Compound & Space group & Method & ΔH$_{f}$ [eV atom⁻¹] \\
\hline
RaBaCu$_{4}$O$_{4}$ & I$\bar{4}$m2, no. 119 & r2SCAN & -1.46 \\
ThSe3 & P21/m & vdW-DF-cx & -1.35 \\
Cu2B3N3I2 & P321 & r2SCAN+rVV10 & -0.89 \\
SrThPt$_{2}$ & Pmmn, no. 59 & r2SCAN+rVV10 & -1.10 \\
Mg$_{3}$NF$_{3}$ & Pm$\bar{3}$m, no. 221 & r2SCAN+rVV10 & -2.85 \\
SrTh$_{2}$Pt$_{3}$ & Cmcm, no. 63 & PBE & -1.11 \\
KAs$_{4}$O$_{6}$I & P6/mmm, no. 191 & vdW-DF3-opt2 & -1.38 \\
CsPd$_{2}$Ag & R$\bar{3}$m, no. 166 & r2SCAN & 0.06 \\